DFT results

CrV$_2$ZnN in P4/mmm; AM05; near-Fermi-level density of states (DOS, window half-width ≈ 0.2 eV): 1.212 states/eV per atom; spin polarisation of the electronic states near the Fermi level: -3.99 %